DFT results

compound  space group  case  method  result
LaNiGe2Sn  I4mm, No. 107  lattice fixed to that of LaPtGe2Sn  r²SCAN  lowest optical phonon at the zone centre (negative if imaginary) 75.97 cm⁻¹
Ti2Pt3  C2/m  -  HSE  lowest optical phonon at the zone centre (negative if imaginary) 86.32 cm⁻¹
HfSnS3Se  Pm, No. 6  -  rVV10  lowest optical phonon at the zone centre (negative if imaginary) 37.55 cm⁻¹
In5AlN6  Cmmm, No. 65  -  PET-OMat-S (machine-learned potential)  lowest optical phonon at the zone centre (negative if imaginary) -253.9 cm⁻¹
LaPtGe2Sn  I4mm, No. 107  -  GGA-PBEsol  lowest optical phonon at the zone centre (negative if imaginary) 57.91 cm⁻¹
c-Zr3N4  I-43d, No. 220  +0.5% equibiaxial strain in (110)  r²SCAN  lowest optical phonon at the zone centre (negative if imaginary) 123.2 cm⁻¹
BaMg2As2O8  R-3, No. 148  -  SevenNet-l3i5 (machine-learned potential)  lowest optical phonon at the zone centre (negative if imaginary) 66.19 cm⁻¹
ZnSiN2  R3m, No. 160  -  GGA-PBEsol  lowest optical phonon at the zone centre (negative if imaginary) 164.0 cm⁻¹
Al6N2P3As  P3m1, No. 156  -  r²SCAN  lowest optical phonon at the zone centre (negative if imaginary) 57.90 cm⁻¹
CoNi2Zn3  P4/mmm, No. 123  -  r²SCAN  lowest optical phonon at the zone centre (negative if imaginary) 135.0 cm⁻¹
SrMgZn  P4/nmm, No. 129  -  r²SCAN  lowest optical phonon at the zone centre (negative if imaginary) 82.13 cm⁻¹
Rb2HOBr  P2_1/m, No. 11  under uniaxial strain of -0.5% in the [001] direction  r²SCAN  lowest optical phonon at the zone centre (negative if imaginary) 37.34 cm⁻¹; mean electronic relative permittivity 2.414; long-wavelength refractive index (mean over directions) 1.554
Pt6AgSb  Fm-3m  -  SG4  lowest optical phonon at the zone centre (negative if imaginary) 35.09 cm⁻¹
HgZnSn2As4  I-4, No. 82  lattice fixed to that of HgZnSn2Sb4  r²SCAN  lowest optical phonon at the zone centre (negative if imaginary) 32.94 cm⁻¹
Cd5ZnSeS3Te2  Cm  -2% biaxial strain in the (010) plane  r²SCAN  lowest optical phonon at the zone centre (negative if imaginary) 31.97 cm⁻¹
Mg5S4Te  I-4m2, No. 119  +2% equibiaxial strain in (001)  GGA-PBEsol  lowest optical phonon at the zone centre (negative if imaginary) 50.84 cm⁻¹; mean electronic relative permittivity 4.569; long-wavelength refractive index (mean over directions) 2.138; birefringence (extraordinary less ordinary index) -0.004